r²SCAN+D3(BJ) predicts that ordered PtS<sub>1.5</sub>Te<sub>0.5</sub> in No. 156 has a density of states N(E) averaged over approximately E<sub>F</sub> ± 0.2 eV of 0.130 states/eV per atom.

HISS predicts that Sr3MgAg2 in P4/mmm has a density of states N(E) averaged over approximately E<sub>F</sub> ± 0.2 eV of 0.771 states/eV per atom.

WC+SOC predicts that Ti<sub>2</sub>NbGa in No. 225 has a density of states N(E) averaged over approximately E<sub>F</sub> ± 0.2 eV of 0.833 states/eV per atom and an average v<sub>F</sub> of 3.700 10⁵ m/s.

rev-vdW-DF2+SOC gives Ti<sub>3</sub>NiRh<sub>2</sub> in No. 123 a density of states N(E) averaged over approximately E<sub>F</sub> ± 0.2 eV of 1.310 states/eV per atom.